Na7O2(PO4) (P21), (010) surface | DFT-r2SCAN | surface energy per unit area: 0.58 J/m²
Sr5O2(AsO4)2 (P4212), (101) surface | DFT-r2SCAN (remark: may be polar) | surface energy per unit area: 0.78 J/m²
K3BiO (P1), (111) surface | DFT-r2SCAN | surface energy per unit area: 0.22 J/m²
Ba3Pt7Au8 (Cmmm), (112) surface | DFT-r2SCAN | surface energy per unit area: 1.21 J/m²
Al₃O₇P(112̄3) slab (R3m) | DFT-r2SCAN | surface energy per unit area: 1.77 J/m²
tetragonal S₂Si(110) slab | DFT-r2SCAN | surface energy per unit area: 0.67 J/m²
Ti3N2F2 (R-3m), (0001) surface | DFT-r2SCAN | surface energy per unit area: 0.04 J/m²
CdHgK₄Te₂(011̄2) slab (R3̄m) | r²SCAN+rVV10 | surface energy per unit area: 0.28 J/m²
Sb7Te (P3m1), (0001) surface | r²SCAN+rVV10 | surface energy per unit area: 0.21 J/m²
Ni₃O₈V₂(022̄1) slab (R3̄m) | DFT-r2SCAN | surface energy per unit area: 1.09 J/m²
IrPd₂SiTe₂(001) slab (Pnma) | DFT-r2SCAN | surface energy per unit area: 0.34 J/m²
MgNiPr₄(211) slab (F4̄3m), no spin | DFT-r2SCAN | surface energy per unit area: 0.95 J/m²
Al₂RhZn(110) slab (Cmme) | DFT-r2SCAN | surface energy per unit area: 0.85 J/m²
ScNiAl (Imma), (211) surface, no spin | DFT-r2SCAN | surface energy per unit area: 1.65 J/m²
Cs₈I₆Pd(312) slab (I4/mmm) | r²SCAN+rVV10 | surface energy per unit area: 0.21 J/m²
Fe₄HfSi₂Zr(111) slab (P4/mmm), no spin | DFT-r2SCAN | surface energy per unit area: 2.84 J/m²
CsO₂Sc₄SnTe₂(001) slab (P4/mmm) | DFT-r2SCAN | surface energy per unit area: 0.26 J/m²
Mg₄O₉Sb₂(0001) slab (P3̄c1) | DFT-r2SCAN | surface energy per unit area: 0.96 J/m²
B₁₂Hg₄Sc₇(001) slab (R3̄m) | DFT-r2SCAN | surface energy per unit area: 0.40 J/m²
PrSi₂(112) slab (I4₁/amd) | DFT-r2SCAN | surface energy per unit area: 0.68 J/m²
Pd₅TlY(010) slab (Cmmm) | DFT-r2SCAN | surface energy per unit area: 0.56 J/m²
LiNbO3-type MgO₃Ti(112̄3) slab (R3c) | DFT-PBEsol | surface energy per unit area: 1.62 J/m²
B₇BeLa₂(102) slab (Pmc2₁) | DFT-r2SCAN | surface energy per unit area: 1.81 J/m²
Cs₂Te₂Zn(010) slab (Ibam) | r²SCAN+rVV10 | surface energy per unit area: 0.18 J/m²
CrGa₃N₄O₈Zn₈(010) slab (P1) | DFT-r2SCAN | surface energy per unit area: 1.20 J/m²
PRu₂Tb(121) slab (Pnma) | DFT-r2SCAN | surface energy per unit area: 1.51 J/m²
BaSi2O5 (C2/c), (001) surface | DFT-r2SCAN (remark: may be polar) | surface energy per unit area: 1.17 J/m²
Cs4SnSe4 (P-43n), (100) surface | r²SCAN+rVV10 | surface energy per unit area: 0.27 J/m²
AgCdZnTe3 (P-3m1), (10-18) surface | r²SCAN+rVV10 | surface energy per unit area: 0.30 J/m²
As₂HfO₇(111̄) slab (C2) | DFT-r2SCAN (remark: may be polar) | surface energy per unit area: 1.29 J/m²
Pt₂Ta(0001) slab (P3̄m1) | DFT-r2SCAN | surface energy per unit area: 1.18 J/m²
Al₃CoTi₂(213̄0) slab (P6₃/mmc) | DFT-r2SCAN | surface energy per unit area: 1.94 J/m²